Simulation summary

## CrSi (No. 198), (001) biaxial strain, ε = +2%
DFT-PBEsol results
crystallographic density D_x: 5.474 g/cm^3
average nearest-neighbor distance ⟨d_NN⟩: 2.309 Å
minimum first-shell distance around Cr: 2.309 Å
maximum distance from Cr to its first-shell neighbors: 2.851 Å
strain along the (001) plane normal: -1.202 %
experiment: unstrained CrSi (P213): density 5.43 g/cm³ (pycnometry)